- GaAs [F-43m, cubic], under a constant hydrostatic tension of 2 GPa, in shear on (111) along [11-2], other stresses relaxed, stress and strain counted from the hydrostatic state: DFT (r2SCAN) smallest gallium–arsenic separation at maximum stress between atoms that were neighbours at zero strain 2.46 Å, largest separation of initially neighbouring gallium and arsenic atoms at the highest stress reached 2.60 Å